At the r²SCAN+SOC level, AlIr6Sc5 (space group Immm, #71) shows a density of states within about 0.4 eV of the Fermi level of 0.204 states/eV per atom.